Computed values

crystal  symmetry  theory  result
tetragonal AgCLa2Os  P4/mmm  r2SCAN  mean Bader basin volume (La) 22.3 Å³; mean Bader basin volume (Os) 26.6 Å³; mean Bader basin volume (Ag) 28.8 Å³; mean Bader basin volume (C) 12.3 Å³
tetragonal FeGaPd6  P4/mmm  r2SCAN  mean Bader basin volume (Fe) 10.8 Å³; mean Bader basin volume (Pd) 15.6 Å³; mean Bader basin volume (Ga) 12.0 Å³